According to DFT-r2SCAN, monoclinic ordered Mg$_{0.5}$Zn$_{0.5}$O in C2/m ((001) in-plane biaxial strain of -1.5%) (remark: doubtful) has a m$_h$* (harmonic average over directions) of 1.074 m_e.